Computed values

Task: estimate the r²SCAN result for a P dopant on a vanadium site in ilmenite-type CuVO3 (R-3) (on 1 of 8 sublattice sites).
Answer: lattice constant a 4.898 Å, c-axis length 14.08 Å, average bond length at the dopant site (3 nearest neighbors) 1.655 Å and volume change per atom -1.102 %

Task: estimate the r²SCAN result for CaPdAs2 (P2_1/m).
Answer: electronic DOS in a window of about ±0.4 eV centered on the Fermi energy 0.330 states/eV per atom